Simulation summary

Q: What does r2SCAN+rVV10 give for the reaction O-H* + (O)2MoF4* → (O)3MoF3* + HF (later ligand exchange; following O-H* + MoF6 → O-MoF5* + HF and then O-H* + O-MoF5* → (O)2MoF4* + HF; the grafted Mo is bonded to two O and one OH of the surface) on hydroxylated α-Al$_{2}$O$_{3}$(0001) surface (15.3 bridging OH nm⁻²) (A = 1.37 nm² per surface cell)?
A: The TS distance between the H and F atoms that become bonded is 1.17 angstrom, the transition-state interatomic distance of the O–H bond broken in the reaction is 1.18 angstrom, the transition-state interatomic distance of the Mo–F bond broken in the reaction is 2.62 angstrom and the lower bound on the magnitude of the imaginary frequency at the transition state is 317 cm⁻¹.